r2SCAN+rVV10 and r2SCAN gives vacancy-ordered double perovskite Rb2PdBr6 [Fm-3m] a vibrational frequency with the highest IR intensity of 66 cm-1, an IR intensity of the most intense mode of 163 km/mol, a combined IR intensity of all vibrational modes of 340 km/mol and an ωLO,max of 262 cm-1. DFT-r2SCAN gives orthorhombic Ga₂YLaO₆ [Pmc2₁] a highest electromechanical coupling k² in the thickness-shear mode of 0.2 %, a thin-film piezo coefficient e31f (max.) of 0.35 C/m² and an energy harvesting figure of merit in the optimum orientation of 0.64 GPa. DFT-r2SCAN gives cubic PtCo₅S₈ [F4̄3m] (remark: without LO-TO splitting) a top zone-centre optical mode of 442 cm-1. r2SCAN+SOC gives holes in GeIrTe [P21/c] (remark: The undoped crystal's own electrons and holes change the coefficient by 10 μV/K or more up to 10¹⁸ per cm³ at 900 K, and the second set's often at heavier doping and lower temperature too. Those values hang on the gap, and on giving electrons and holes the same relaxation time. r2SCAN usually makes a gap too narrow. HSE06 gives these bands a gap of 1.32 eV) a peak τ-scaled power factor σS²/τ at 300 K under the constraint abs(S) ≥ 100 μV K⁻¹ of 17 ×10¹⁰ W/(m K² s). DFT-r2SCAN gives SmBi2O4I [P4/mmm] (at 600 K) a lattice thermal conductivity of 2.6 W/(m·K), a lattice thermal conductivity κ_pure of isotopically pure material of 2.6 W/(m·K), a phonon thermal conductivity for a grain size of 100 nm of 2.3 W/(m·K), a lattice thermal diffusivity of 1.2 mm²/s, a CV per unit volume of 2.10 MJ/(m³ K) and a heat-capacity-weighted anharmonic linewidth (% of frequency) of 6.9. DFT-r2SCAN gives hexagonal RuZr₆Te₂ [P6̄2m] (remark: has imaginary modes) a most negative vibrational frequency of the lattice of -8 cm-1 and a phonon cut-off frequency ν_max of 227 cm-1. r2SCAN+SOC gives electrons in monoclinic HgCu₂GeSeS₃ [Cm] (remark: The undoped crystal's own electrons and holes change the coefficient by 10 μV/K or more up to 10¹⁸ per cm³ at 600 K and up to 10¹⁹ at 900 K, and the second set's often at heavier doping and lower temperature too. Those values hang on the gap, and on giving electrons and holes the same relaxation time. r2SCAN usually makes a gap too narrow. HSE06 gives these bands a gap of 0.95 eV) a Seebeck coefficient S at T = 600 K and doping concentration 1e+18 cm⁻³ of -148 uV/K, a Seebeck coefficient S at T = 600 K and doping concentration 1e+19 cm⁻³ of -126 uV/K and a Seebeck coefficient S at T = 600 K and doping concentration 1e+20 cm⁻³ of -81 uV/K. r2SCAN+U and HSE06 gives CuMgMn3O8 [Cm] (remark: signs depend on the cell's orientation) a piezoelectric constant d31 of 1.8 pC/N, a piezoelectric constant d32 of 0.0 pC/N, a piezoelectric constant d33 of -2.9 pC/N and a piezoelectric constant d35 of 2.1 pC/N.